hybrid DFT (HSE06) run on bixbyite indium(III) oxide (Ia-3), Mg_In–N_O, charge-state-specific ground-state geometry (remark: the supercell may bias an open shell's anisotropy; not checked against measurements) finished: P_min (q = +2, EF at VBM), lowest principal value of the elastic dipole tensor Pij (P > 0 for expansion) = 1.7 eV, intermediate principal value of the elastic dipole tensor (positive = expansive) for charge state +2, Fermi level at the VBM = 5.2 eV, highest elastic dipole principal value for the defect with charge +2, Fermi level at the top of the valence band (expansion positive) = 8.1 eV
hybrid DFT (HSE06) run on zinc blende boron nitride, C_N–Si_B, charge-state-specific ground-state geometry (remark: not checked against measurements) finished: P_min (q = +1, EF at VBM), lowest principal value of the elastic dipole tensor Pij (P > 0 for expansion) = 16.0 eV, intermediate principal value of the elastic dipole tensor (positive = expansive) for charge state +1, Fermi level at the VBM = 23.5 eV, highest elastic dipole principal value for the defect with charge +1, Fermi level at the top of the valence band (expansion positive) = 23.5 eV
hybrid DFT (HSE06) run on 2H-aluminum nitride, Li_Al–Mg_Al, charge-state-specific ground-state geometry (remark: the spin is unsure; not checked against measurements) finished: lowest eigenvalue of the elastic dipole tensor in charge state 0 (positive for lattice expansion) = 8.2 eV, middle principal value of the elastic dipole tensor Pij at q = 0 (positive = expands the crystal) = 14.4 eV, highest principal component of the elastic dipole tensor, P_max (charge state 0, positive for expansion of the host) = 15.1 eV
DFT-PBEsol run on zircon (ZrSiO4), F_i defect, at the global minimum of its migration energy profile (remark: a rival form or path lies close; not checked against measurements) finished: P_min (q = +1, EF at VBM), lowest principal value of the elastic dipole tensor Pij (P > 0 for expansion) = 3.4 eV, intermediate principal value of the elastic dipole tensor (positive = expansive) for charge state +1, Fermi level at the VBM = 12.9 eV, highest elastic dipole principal value for the defect with charge +1, Fermi level at the top of the valence band (expansion positive) = 17.7 eV
DFT (r2SCAN) run on monoclinic hafnia, Ba_Hf–Ta_Hf, charge-state-specific ground-state geometry (remark: the spin is unsure; the pair may not be bound; the supercell may bias an open shell's anisotropy; not checked against measurements) finished: P_min (q = -3, EF at VBM), lowest principal value of the elastic dipole tensor Pij (P > 0 for expansion) = 20.3 eV, intermediate principal value of the elastic dipole tensor (positive = expansive) for charge state -3, Fermi level at the VBM = 26.2 eV, highest elastic dipole principal value for the defect with charge -3, Fermi level at the top of the valence band (expansion positive) = 40.8 eV
DFT (r2SCAN) run on cubic BAs (F-43m), Si on B's site next to Si on B's site, in its lowest form at each charge (remark: the pair may not be bound; not checked against measurements) finished: P_min (q = +2, EF at VBM), lowest principal value of the elastic dipole tensor Pij (P > 0 for expansion) = 24.1 eV, intermediate principal value of the elastic dipole tensor (positive = expansive) for charge state +2, Fermi level at the VBM = 25.7 eV, highest elastic dipole principal value for the defect with charge +2, Fermi level at the top of the valence band (expansion positive) = 25.7 eV
DFT (r2SCAN) run on zinc blende gallium(III) arsenide, As_Ga–B_Ga, charge-state-specific ground-state geometry finished: P_min (q = +2, EF at VBM), lowest principal value of the elastic dipole tensor Pij (P > 0 for expansion) = -6.4 eV, intermediate principal value of the elastic dipole tensor (positive = expansive) for charge state +2, Fermi level at the VBM = -6.1 eV, highest elastic dipole principal value for the defect with charge +2, Fermi level at the top of the valence band (expansion positive) = -5.7 eV
DD-r²SCAN run on ordered Hf0.5Zr0.5O2 (Pc), Mg_Hf–V_O, ordered alloy, lowest-energy configuration for each charge state (remark: not checked against measurements) finished: P_min (q = -2, EF at VBM), lowest principal value of the elastic dipole tensor Pij (P > 0 for expansion) = -5.2 eV, intermediate principal value of the elastic dipole tensor (positive = expansive) for charge state -2, Fermi level at the VBM = -2.1 eV, highest elastic dipole principal value for the defect with charge -2, Fermi level at the top of the valence band (expansion positive) = 4.7 eV
DFT (r2SCAN) run on baddeleyite (zirconium dioxide), Nb_Zr–Y_Zr, charge-state-specific ground-state geometry (remark: not checked against measurements) finished: lowest eigenvalue of the elastic dipole tensor in charge state 0 (positive for lattice expansion) = 0.6 eV, middle principal value of the elastic dipole tensor Pij at q = 0 (positive = expands the crystal) = 2.5 eV, highest principal component of the elastic dipole tensor, P_max (charge state 0, positive for expansion of the host) = 5.2 eV
DD-r²SCAN run on zinc blende ZnS (F-43m), Co_Zn defect, charge-state-specific ground-state geometry (remark: not checked against measurements) finished: P_min (q = -1, EF at VBM), lowest principal value of the elastic dipole tensor Pij (P > 0 for expansion) = -2.2 eV, intermediate principal value of the elastic dipole tensor (positive = expansive) for charge state -1, Fermi level at the VBM = -2.2 eV, highest elastic dipole principal value for the defect with charge -1, Fermi level at the top of the valence band (expansion positive) = -0.7 eV
DFT (r2SCAN) run on diamond-cubic germanium, Ni_Ge defect, charge-state-specific ground-state geometry (remark: the spin is unsure) finished: lowest eigenvalue of the elastic dipole tensor in charge state 0 (positive for lattice expansion) = -6.9 eV, middle principal value of the elastic dipole tensor Pij at q = 0 (positive = expands the crystal) = -1.6 eV, highest principal component of the elastic dipole tensor, P_max (charge state 0, positive for expansion of the host) = -1.6 eV
DD-r²SCAN run on rhombohedral LaAlO3 (R-3c), Co on Al's site, in its lowest form at each charge (remark: rough, as the host's stress is far from linear; not checked against measurements) finished: lowest eigenvalue of the elastic dipole tensor in charge state 0 (positive for lattice expansion) = 0.5 eV, middle principal value of the elastic dipole tensor Pij at q = 0 (positive = expands the crystal) = 1.2 eV, highest principal component of the elastic dipole tensor, P_max (charge state 0, positive for expansion of the host) = 1.2 eV
DFT (r2SCAN) run on wurtzite gallium(III) nitride (P63mc), Fe_Ga–V_N, charge-state-specific ground-state geometry (remark: not checked against measurements) finished: P_min (q = -1, EF at VBM), lowest principal value of the elastic dipole tensor Pij (P > 0 for expansion) = -12.7 eV, intermediate principal value of the elastic dipole tensor (positive = expansive) for charge state -1, Fermi level at the VBM = -3.8 eV, highest elastic dipole principal value for the defect with charge -1, Fermi level at the top of the valence band (expansion positive) = -3.8 eV
hybrid DFT (HSE06) run on zinc blende ZnTe, V_Zn–V_Zn, charge-state-specific ground-state geometry (remark: the pair may not be bound; not checked against measurements) finished: P_min (q = -4, EF at VBM), lowest principal value of the elastic dipole tensor Pij (P > 0 for expansion) = -8.3 eV, intermediate principal value of the elastic dipole tensor (positive = expansive) for charge state -4, Fermi level at the VBM = -7.3 eV, highest elastic dipole principal value for the defect with charge -4, Fermi level at the top of the valence band (expansion positive) = -7.1 eV
DFT (r2SCAN) run on zinc blende cadmium telluride (F-43m), F_Te defect, charge-state-specific ground-state geometry (remark: not checked against measurements) finished: P_min (q = +1, EF at VBM), lowest principal value of the elastic dipole tensor Pij (P > 0 for expansion) = -1.8 eV, intermediate principal value of the elastic dipole tensor (positive = expansive) for charge state +1, Fermi level at the VBM = 2.2 eV, highest elastic dipole principal value for the defect with charge +1, Fermi level at the top of the valence band (expansion positive) = 3.0 eV
DFT (r2SCAN) run on rock salt magnesia, Ni_Mg defect, charge-state-specific ground-state geometry (remark: the supercell may bias an open shell's anisotropy; not checked against measurements) finished: P_min (q = -1, EF at VBM), lowest principal value of the elastic dipole tensor Pij (P > 0 for expansion) = 0.8 eV, intermediate principal value of the elastic dipole tensor (positive = expansive) for charge state -1, Fermi level at the VBM = 5.1 eV, highest elastic dipole principal value for the defect with charge -1, Fermi level at the top of the valence band (expansion positive) = 6.0 eV
DFT (r2SCAN) run on hexagonal lanthana (P-3m1), F_O–Zr_La, charge-state-specific ground-state geometry (remark: not checked against measurements) finished: P_min (q = +2, EF at VBM), lowest principal value of the elastic dipole tensor Pij (P > 0 for expansion) = -7.8 eV, intermediate principal value of the elastic dipole tensor (positive = expansive) for charge state +2, Fermi level at the VBM = -4.8 eV, highest elastic dipole principal value for the defect with charge +2, Fermi level at the top of the valence band (expansion positive) = 0.9 eV
HSEsol run on bromellite (beryllia), B_Be–Li_Be, charge-state-specific ground-state geometry (remark: the pair may not be bound; not checked against measurements) finished: P_min (q = -2, EF at VBM), lowest principal value of the elastic dipole tensor Pij (P > 0 for expansion) = 3.6 eV, intermediate principal value of the elastic dipole tensor (positive = expansive) for charge state -2, Fermi level at the VBM = 16.2 eV, highest elastic dipole principal value for the defect with charge -2, Fermi level at the top of the valence band (expansion positive) = 27.1 eV
hybrid DFT (HSE06) run on tetragonal rutile stannic oxide, Pt_Sn defect, charge-state-specific ground-state geometry (remark: not checked against measurements) finished: lowest eigenvalue of the elastic dipole tensor in charge state 0 (positive for lattice expansion) = -5.7 eV, middle principal value of the elastic dipole tensor Pij at q = 0 (positive = expands the crystal) = -4.5 eV, highest principal component of the elastic dipole tensor, P_max (charge state 0, positive for expansion of the host) = -4.4 eV
DFT (r2SCAN) run on zinc-blende GaP (F-43m), Cd on Ga's site next to a vacancy of Ga, in its lowest form at each charge (remark: the pair may not be bound; not checked against measurements) finished: P_min (q = -3, EF at VBM), lowest principal value of the elastic dipole tensor Pij (P > 0 for expansion) = -9.1 eV, intermediate principal value of the elastic dipole tensor (positive = expansive) for charge state -3, Fermi level at the VBM = 1.0 eV, highest elastic dipole principal value for the defect with charge -3, Fermi level at the top of the valence band (expansion positive) = 1.4 eV
DD-r²SCAN run on zircon-type hafnium orthosilicate, Ni_Hf defect, charge-state-specific ground-state geometry (remark: the supercell may bias an open shell's anisotropy; not checked against measurements) finished: lowest eigenvalue of the elastic dipole tensor in charge state 0 (positive for lattice expansion) = -5.2 eV, middle principal value of the elastic dipole tensor Pij at q = 0 (positive = expands the crystal) = 3.7 eV, highest principal component of the elastic dipole tensor, P_max (charge state 0, positive for expansion of the host) = 11.3 eV
DFT (r2SCAN) run on beta-silicon nitride, C_Si–Hf_Si, charge-state-specific ground-state geometry (remark: the supercell may bias an open shell's anisotropy; not checked against measurements) finished: P_min (q = +1, EF at VBM), lowest principal value of the elastic dipole tensor Pij (P > 0 for expansion) = 1.3 eV, intermediate principal value of the elastic dipole tensor (positive = expansive) for charge state +1, Fermi level at the VBM = 3.5 eV, highest elastic dipole principal value for the defect with charge +1, Fermi level at the top of the valence band (expansion positive) = 26.5 eV
DFT-PBEsol run on rock-salt TaC (Fm-3m), Cu on Ta's site next to a vacancy of Ta, in the lowest form on its migration path (remark: a rival form or path lies close; not checked against measurements) finished: minimum principal component of the elastic dipole tensor (positive = expansive) = -9.2 eV, intermediate eigenvalue of the elastic dipole tensor (positive for lattice expansion) = -6.6 eV, largest principal value of the elastic dipole tensor (positive for lattice expansion) = -6.3 eV
hybrid DFT (HSE06) run on θ-aluminum oxide (C2/m), Ca_i defect, at the global minimum of its migration energy profile (remark: not checked against measurements) finished: P_min (q = +2, EF at VBM), lowest principal value of the elastic dipole tensor Pij (P > 0 for expansion) = 15.5 eV, intermediate principal value of the elastic dipole tensor (positive = expansive) for charge state +2, Fermi level at the VBM = 19.6 eV, highest elastic dipole principal value for the defect with charge +2, Fermi level at the top of the valence band (expansion positive) = 39.6 eV
DD-r²SCAN run on 4H-silicon carbide, P_Si–Sc_Si, charge-state-specific ground-state geometry (remark: not checked against measurements) finished: lowest eigenvalue of the elastic dipole tensor in charge state 0 (positive for lattice expansion) = 5.0 eV, middle principal value of the elastic dipole tensor Pij at q = 0 (positive = expands the crystal) = 11.0 eV, highest principal component of the elastic dipole tensor, P_max (charge state 0, positive for expansion of the host) = 14.8 eV
DD-r²SCAN run on cubic scandia, N_O–V_Sc, charge-state-specific ground-state geometry (remark: the supercell may bias an open shell's anisotropy; not checked against measurements) finished: P_min (q = +1, EF at VBM), lowest principal value of the elastic dipole tensor Pij (P > 0 for expansion) = -3.7 eV, intermediate principal value of the elastic dipole tensor (positive = expansive) for charge state +1, Fermi level at the VBM = 2.1 eV, highest elastic dipole principal value for the defect with charge +1, Fermi level at the top of the valence band (expansion positive) = 3.3 eV
DFT-PBEsol run on Pt (Fm-3m), P on Pt's site (remark: this method missed its lab check) finished: minimum principal component of the elastic dipole tensor (positive = expansive) = -0.7 eV, intermediate eigenvalue of the elastic dipole tensor (positive for lattice expansion) = -0.7 eV, largest principal value of the elastic dipole tensor (positive for lattice expansion) = 2.4 eV
DD-r²SCAN run on anatase TiO2 (I41/amd), Al on Ti's site next to Y on Ti's site, in its lowest form at each charge (remark: not checked against measurements) finished: lowest eigenvalue of the elastic dipole tensor in charge state 0 (positive for lattice expansion) = 11.5 eV, middle principal value of the elastic dipole tensor Pij at q = 0 (positive = expands the crystal) = 18.7 eV, highest principal component of the elastic dipole tensor, P_max (charge state 0, positive for expansion of the host) = 21.1 eV
hybrid DFT (HSE06) run on diamond cubic silicon (Fd-3m), Pt_Si–O_i, charge-state-specific ground-state geometry finished: lowest eigenvalue of the elastic dipole tensor in charge state 0 (positive for lattice expansion) = -3.3 eV, middle principal value of the elastic dipole tensor Pij at q = 0 (positive = expands the crystal) = -0.7 eV, highest principal component of the elastic dipole tensor, P_max (charge state 0, positive for expansion of the host) = 21.6 eV
DD-r²SCAN run on argutite (germania), vanadium-on-Ge substitution, charge-state-specific ground-state geometry (remark: the supercell may bias an open shell's anisotropy; not checked against measurements) finished: lowest eigenvalue of the elastic dipole tensor in charge state 0 (positive for lattice expansion) = 1.2 eV, middle principal value of the elastic dipole tensor Pij at q = 0 (positive = expands the crystal) = 2.6 eV, highest principal component of the elastic dipole tensor, P_max (charge state 0, positive for expansion of the host) = 5.3 eV
DD-r²SCAN run on alpha-quartz silicon dioxide (P3221), Al_Si–N_O, charge-state-specific ground-state geometry (remark: the supercell may bias an open shell's anisotropy; depends on the cell's size; not checked against measurements) finished: P_min (q = +1, EF at VBM), lowest principal value of the elastic dipole tensor Pij (P > 0 for expansion) = -22.5 eV, intermediate principal value of the elastic dipole tensor (positive = expansive) for charge state +1, Fermi level at the VBM = 6.5 eV, highest elastic dipole principal value for the defect with charge +1, Fermi level at the top of the valence band (expansion positive) = 10.6 eV
hybrid DFT (HSE06) run on diamond (carbon), B_C–Ge_C, charge-state-specific ground-state geometry finished: P_min (q = +1, EF at VBM), lowest principal value of the elastic dipole tensor Pij (P > 0 for expansion) = 21.4 eV, intermediate principal value of the elastic dipole tensor (positive = expansive) for charge state +1, Fermi level at the VBM = 41.2 eV, highest elastic dipole principal value for the defect with charge +1, Fermi level at the top of the valence band (expansion positive) = 41.2 eV